Simulation summary

When CaSnF6 in Fm-3m, no. 225 is calculated with r2SCAN, the calculated density is 3.03 g/cm3, the energy relative to competing phases is -88 meV per atom and the E_coh is 4.65 eV per atom.